DFT results

According to r2SCAN+rVV10, the reaction Si-CH3 + HCl → Si-Cl + CH4 of one molecule with one Si-CH3 bond in carbon-doped oxide (SiCOH) with one CH3 for every three Si (amorphous Si₃₀C₁₀O₅₅H₃₀ model) (a single 1.84 Å bond, picked for its low TS energy, between the attacked Si (bound to 3 O, 1 C) and the leaving C (bound to 3 H, 1 Si, angles to the bond 111°, 111°, 111°)) (remark: this method missed its lab check on reaction energies; the glass is a bond-switching model) has a free energy of reaction (each gas at 1 bar, with the by-product removed to the gas, 25 °C) of -0.91 eV, a free energy of reaction (each gas at 1 bar, with the by-product removed to the gas, 400 °C) of -0.86 eV and a free energy of reaction (each gas at 1 bar, with the by-product removed to the gas, 900 °C) of -0.76 eV. According to r2SCAN+rVV10, the reaction Al-N + H2O → Al-OH + H-N of one molecule with one Al-N bond in AlN (amorphous) (for one 1.86 Å bond chosen for a low-energy transition state, attacked Al bonded to 4 N, leaving N bonded to 4 Al at 86°, 107° and 162° to that bond) (remark: this method missed its lab check on reaction energies; a learned potential made the glass; other bonds change too; the search is unsure in glasses with a metal; the molecule falls apart with no barrier; the attacked bond doesn't fully break) has a free energy of reaction (each gas at 1 bar, 25 °C) of -1.08 eV, a free energy of reaction (each gas at 1 bar, 400 °C) of -0.43 eV and a free energy of reaction (each gas at 1 bar, 900 °C) of 0.38 eV. According to r2SCAN+rVV10, the reaction Si-H + H2S → Si-SH + H2 of one molecule with one Si-H bond in Si₄₄N₆₂H₂₆ supercell representing amorphous SiN:H with 20 at% H (cleavage of one 1.48 Å bond chosen for a low-lying transition state, between an attacked Si bonded to 1 H and 3 N and a leaving H bonded to 1 Si) (remark: this method missed its lab check on reaction energies; the glass is a bond-switching model; other bonds change too) has a free energy of reaction (each gas at 1 bar, with the by-product removed to the gas, 25 °C) of -0.46 eV, a free energy of reaction (each gas at 1 bar, with the by-product removed to the gas, 400 °C) of -0.31 eV and a free energy of reaction (each gas at 1 bar, with the by-product removed to the gas, 900 °C) of -0.15 eV. At the r2SCAN+rVV10 level, the reaction B-O + HCl → B-Cl + H-O of one molecule with one B-O bond in borophosphosilicate glass with three B and two P to 14 Si (modelled as Si28B6P4O75) (at one 1.36 Å bond picked as typical, with the attacked B bonded to 3 O, and the leaving O to 1 B and 1 Si at an angle of 137° to the bond) (remark: this method missed its lab check on reaction energies; the glass is a bond-switching model; the attacked bond doesn't fully break) shows a free energy of reaction (each gas at 1 bar, 25 °C) of 0.89 eV, a free energy of reaction (each gas at 1 bar, 400 °C) of 1.52 eV and a free energy of reaction (each gas at 1 bar, 900 °C) of 2.32 eV. At the r2SCAN+rVV10 level, the reaction Zn-O + H2O → Zn-OH + H-O of one molecule with one Zn-O bond in InGaZnO₄ (amorphous) (single 2.05 Å bond chosen for low ETS, 4 O around the attacked Zn, 2 Ga and 2 Zn around the leaving O, whose other bonds make 99°, 113° and 126° with this one) (remark: this method missed its lab check on reaction energies; a learned potential made the glass; other bonds change too; the search is unsure in glasses with a metal) shows a free energy of reaction (each gas at 1 bar, 25 °C) of 0.11 eV, a free energy of reaction (each gas at 1 bar, 400 °C) of 0.75 eV and a free energy of reaction (each gas at 1 bar, 900 °C) of 1.57 eV. According to r2SCAN+rVV10, the reaction Si-O + CH3OH → Si-OCH3 + H-O of one molecule with one Si-O bond in SiO₂ (amorphous) (attack on Si bonded to 4 O, cleaving one typical 1.63 Å bond to O that bridges 2 Si at 126°) (remark: this method missed its lab check on reaction energies; a learned potential made the glass) has a free energy of reaction (each gas at 1 bar, 25 °C) of 1.34 eV, a free energy of reaction (each gas at 1 bar, 400 °C) of 2.07 eV and a free energy of reaction (each gas at 1 bar, 900 °C) of 3.00 eV. At the r2SCAN+rVV10 level, the reaction Si-N + H2 → Si-H + H-N of one molecule with one Si-N bond in a-SiCN:H (39 at.% H, Si₃₆N₂₂C₂₈H₅₄) (one bond picked for low TS energy, r = 1.79 Å, attacked Si coordination: 1 N + 3 C, leaving N coordination: 3 Si (106°, 115° to the bond)) (remark: this method missed its lab check on reaction energies; the glass is a bond-switching model) shows a free energy of reaction (each gas at 1 bar, 25 °C) of 0.74 eV, a free energy of reaction (each gas at 1 bar, 400 °C) of 1.22 eV and a free energy of reaction (each gas at 1 bar, 900 °C) of 1.87 eV. According to r2SCAN+rVV10, the reaction Si-N + H2 → Si-H + H-N of one molecule with one Si-N bond in amorphous Si2N2O (at one 1.75 Å bond picked as typical, with the attacked Si bonded to 1 O and 3 N, and the leaving N to 3 Si at angles of 119° and 132° to the bond) (remark: this method missed its lab check on reaction energies; a learned potential made the glass) has a free energy of reaction (each gas at 1 bar, 25 °C) of 2.32 eV, a free energy of reaction (each gas at 1 bar, 400 °C) of 2.82 eV and a free energy of reaction (each gas at 1 bar, 900 °C) of 3.51 eV. At the r2SCAN+rVV10 level, the reaction Si-H + H2O → Si-OH + H2 of one molecule with one Si-H bond in hydrogenated amorphous silicon carbide (SiC:H) with 42% H (modelled as Si40C44H60) (at one 1.49 Å bond picked for a low transition state, with the attacked Si bonded to H at 1.49, C at 1.85, C at 1.93 and C at 1.97 Å, and the leaving H to 1 Si) (remark: this method missed its lab check on reaction energies; the glass is a bond-switching model) shows a free energy of reaction (each gas at 1 bar, with the by-product removed to the gas, 25 °C) of -1.00 eV, a free energy of reaction (each gas at 1 bar, with the by-product removed to the gas, 400 °C) of -0.88 eV and a free energy of reaction (each gas at 1 bar, with the by-product removed to the gas, 900 °C) of -0.76 eV. According to r2SCAN+rVV10, the reaction Al-O + HF → Al-F + H-O of one molecule with one Al-O bond in Zr₂Al₂O₇ (amorphous) (local environment of one typical 2 Å bond: 6 O around the attacked Al, 2 Al and 1 Zr around the leaving O, whose remaining bonds make 98° and 126° with that bond) (remark: this method missed its lab check on reaction energies; a learned potential made the glass; other bonds change too; the search is unsure in glasses with a metal; the molecule falls apart with no barrier) has a free energy of reaction (each gas at 1 bar, 25 °C) of 0.04 eV, a free energy of reaction (each gas at 1 bar, 400 °C) of 0.64 eV and a free energy of reaction (each gas at 1 bar, 900 °C) of 1.43 eV. At the r2SCAN+rVV10 level, the reaction Ta-N + H2O → Ta-OH + H-N of one molecule with one Ta-N bond in Ta₃N₅ (amorphous) (for one representative 2.17 Å Ta–N bond, attacked Ta coordinated by 7 N, leaving N by 3 Ta, at 98° and 100° to the breaking bond) (remark: this method missed its lab check on reaction energies; a learned potential made the glass; other bonds change too; the search is unsure in glasses with a metal; the molecule falls apart with no barrier; the attacked bond doesn't fully break) shows a free energy of reaction (each gas at 1 bar, 25 °C) of -0.60 eV, a free energy of reaction (each gas at 1 bar, 400 °C) of 0.06 eV and a free energy of reaction (each gas at 1 bar, 900 °C) of 0.90 eV. According to r2SCAN+rVV10, the reaction Si-O + H2 → Si-H + H-O of one molecule with one Si-O bond in fluorosilicate glass (SiOF) with 7 atomic percent fluorine (model composition Si₃₆F₈O₆₈) (attack on Si bonded to 4 O, cleaving one typical 1.62 Å bond to O that bridges 2 Si at 128°) (remark: this method missed its lab check on reaction energies; the glass is a bond-switching model) has a free energy of reaction (each gas at 1 bar, 25 °C) of 1.78 eV, a free energy of reaction (each gas at 1 bar, 400 °C) of 2.24 eV and a free energy of reaction (each gas at 1 bar, 900 °C) of 2.86 eV. At the r2SCAN+rVV10 level, the reaction Si-Si + H2O → Si-OH + H-Si of one molecule with one Si-Si bond in amorphous Si₅₂N₅₆H₁₆ (a model of Si-rich SiN:H at 13 at.% H concentration) (representative site, bond length 2.34 Å, first shell of attacked Si: 3 N + 1 Si, first shell of leaving Si: 2 N + 2 Si at 98°, 118°, 121° to the bond) (remark: this method missed its lab check on reaction energies; the glass is a bond-switching model) shows a free energy of reaction (each gas at 1 bar, 25 °C) of 0.70 eV, a free energy of reaction (each gas at 1 bar, 400 °C) of 1.34 eV and a free energy of reaction (each gas at 1 bar, 900 °C) of 2.15 eV. According to r2SCAN+rVV10, the reaction Si-O + HF → Si-F + H-O of one molecule with one Si-O bond in amorphous MgSiO3 (at one 1.61 Å bond picked as typical, with the attacked Si bonded to 4 O, and the leaving O to 2 Si and 1 Mg at angles of 126° and 130° to the bond) (remark: this method missed its lab check on reaction energies; a learned potential made the glass; other bonds change too; the search is unsure in glasses with a metal; the attacked bond doesn't fully break) has a free energy of reaction (each gas at 1 bar, 25 °C) of 0.56 eV, a free energy of reaction (each gas at 1 bar, 400 °C) of 1.14 eV and a free energy of reaction (each gas at 1 bar, 900 °C) of 1.90 eV. At the r2SCAN+rVV10 level, the reaction Si-Si + NH3 → Si-NH2 + H-Si of one molecule with one Si-Si bond in hydrogenated amorphous silicon, with 10% H (modelled as H12Si108) (at one 2.37 Å bond picked as typical, with the attacked Si bonded to 4 Si, and the leaving Si to 4 Si at angles of 90°, 96° and 116° to the bond) (remark: this method missed its lab check on reaction energies; a learned potential made the glass; other bonds change too; some cells of the glass have a lower form) shows a free energy of reaction (each gas at 1 bar, 25 °C) of 1.24 eV, a free energy of reaction (each gas at 1 bar, 400 °C) of 1.89 eV and a free energy of reaction (each gas at 1 bar, 900 °C) of 2.71 eV. At the r2SCAN+rVV10 level, the reaction Al-O + H2 → Al-H + H-O of one molecule with one Al-O bond in Al₂O₃ (amorphous) (for one representative 1.78 Å Al–O bond, attacked Al coordinated by 5 O, leaving O by 3 Al, at 129° and 136° to the breaking bond) (remark: this method missed its lab check on reaction energies; a learned potential made the glass; other bonds change too; the search is unsure in glasses with a metal; the attacked bond doesn't fully break) shows a free energy of reaction (each gas at 1 bar, 25 °C) of 2.37 eV, a free energy of reaction (each gas at 1 bar, 400 °C) of 2.89 eV and a free energy of reaction (each gas at 1 bar, 900 °C) of 3.61 eV. According to r2SCAN+rVV10, the reaction Si-C + H2O → Si-OH + H-C of one molecule with one Si-C bond in organosilicate glass (SiCOH) with CH2 as a quarter of its bridges (modelled as Si32C16O48H32) (at one 1.86 Å bond picked for a low transition state, with the attacked Si bonded to 3 O and 1 C, and the leaving C to 2 H and 2 Si at angles of 110°, 110° and 112° to the bond) (remark: this method missed its lab check on reaction energies; the glass is a bond-switching model) has a free energy of reaction (each gas at 1 bar, 25 °C) of -0.39 eV, a free energy of reaction (each gas at 1 bar, 400 °C) of 0.19 eV and a free energy of reaction (each gas at 1 bar, 900 °C) of 0.92 eV. According to r2SCAN+rVV10, the reaction Si-C + HF → Si-F + H-C of one molecule with one Si-C bond in amorphous Si₂₈B₂₄N₅₄C₈H₁₀ cell representing SiBCN with 8 at.% H (at one 1.77 Å bond picked for a low product, with the attacked Si bonded to 2 N and 1 C, and the leaving C to 1 B and 2 Si at angles of 110° and 117° to the bond) (remark: this method missed its lab check on reaction energies; the glass is a bond-switching model; other bonds change too; this glass's gap and easiest reactions may be those of defects; the molecule splits at another bond first; the attacked bond doesn't fully break) has a free energy of reaction (each gas at 1 bar, 25 °C) of -2.99 eV, a free energy of reaction (each gas at 1 bar, 400 °C) of -2.38 eV and a free energy of reaction (each gas at 1 bar, 900 °C) of -1.59 eV. According to r2SCAN+rVV10, the reaction Hf-O + HBr → Hf-Br + H-O of one molecule with one Hf-O bond in HfO₂ (amorphous) (at one representative 2.12 Å Hf–O bond, attacked Hf coordinated by 6 O, leaving O by 4 Hf at 89°, 102° and 137° to that bond) (remark: this method missed its lab check on reaction energies; a learned potential made the glass; other bonds change too; the search is unsure in glasses with a metal; the molecule falls apart with no barrier) has a free energy of reaction (each gas at 1 bar, 25 °C) of 3.17 eV, a free energy of reaction (each gas at 1 bar, 400 °C) of 3.80 eV and a free energy of reaction (each gas at 1 bar, 900 °C) of 4.62 eV. At the r2SCAN+rVV10 level, the reaction Zr-O + NH3 → Zr-NH2 + H-O of one molecule with one Zr-O bond in amorphous ZrO2 (at one 2.18 Å bond picked for a low product, with the attacked Zr bonded to 6 O, and the leaving O to 4 Zr at angles of 100°, 103° and 106° to the bond) (remark: this method missed its lab check on reaction energies; a learned potential made the glass; other bonds change too; the search is unsure in glasses with a metal; the attacked bond doesn't fully break) shows a free energy of reaction (each gas at 1 bar, 25 °C) of 0.35 eV, a free energy of reaction (each gas at 1 bar, 400 °C) of 0.99 eV and a free energy of reaction (each gas at 1 bar, 900 °C) of 1.81 eV. At the r2SCAN+rVV10 level, the reaction Si-O + H2 → Si-H + H-O of one molecule with one Si-O bond in SiO₂ (amorphous, Si:OH = 6:1, model formula Si₃₆O₇₅H₆) (attack on Si bonded to 4 O, cleaving one typical 1.62 Å bond to O that bridges 2 Si at 131°) (remark: this method missed its lab check on reaction energies; the glass is a bond-switching model) shows a free energy of reaction (each gas at 1 bar, 25 °C) of 1.94 eV, a free energy of reaction (each gas at 1 bar, 400 °C) of 2.43 eV and a free energy of reaction (each gas at 1 bar, 900 °C) of 3.10 eV. At the r2SCAN+rVV10 level, the reaction Si-O + HF → Si-F + H-O of one molecule with one Si-O bond in Al₂SiO₅ (amorphous) (for one 1.57 Å Si–O bond chosen for a low-energy transition state, attacked Si bonded to 4 O, leaving O bonded to 1 Si and 1 Al with a bond angle of 121°) (remark: this method missed its lab check on reaction energies; a learned potential made the glass; other bonds change too; the search is unsure in glasses with a metal; the attacked bond doesn't fully break) shows a free energy of reaction (each gas at 1 bar, 25 °C) of -0.22 eV, a free energy of reaction (each gas at 1 bar, 400 °C) of 0.37 eV and a free energy of reaction (each gas at 1 bar, 900 °C) of 1.13 eV. At the r2SCAN+rVV10 level, the reaction Si-C + NH3 → Si-NH2 + H-C of one molecule with one Si-C bond in hydrogenated amorphous silicon carbonitride (SiCN:H) with 21% H (modelled as Si46N32C26H28) (at one 1.92 Å bond picked for a low transition state, with the attacked Si bonded to 1 H, 1 N and 2 C, and the leaving C to 1 H and 3 Si at angles of 97°, 112° and 133° to the bond) (remark: this method missed its lab check on reaction energies; the glass is a bond-switching model; this glass's gap and easiest reactions may be those of defects) shows a free energy of reaction (each gas at 1 bar, 25 °C) of 0.09 eV, a free energy of reaction (each gas at 1 bar, 400 °C) of 0.69 eV and a free energy of reaction (each gas at 1 bar, 900 °C) of 1.45 eV. According to r2SCAN+rVV10, the reaction Si-O + HBr → Si-Br + H-O of one molecule with one Si-O bond in phosphosilicate glass with one P to eight Si (modelled as Si32P4O74) (at one 1.63 Å bond picked for a low product, with the attacked Si bonded to 4 O, and the leaving O to 2 Si at an angle of 137° to the bond) (remark: this method missed its lab check on reaction energies; the glass is a bond-switching model) has a free energy of reaction (each gas at 1 bar, 25 °C) of 0.41 eV, a free energy of reaction (each gas at 1 bar, 400 °C) of 0.98 eV and a free energy of reaction (each gas at 1 bar, 900 °C) of 1.70 eV.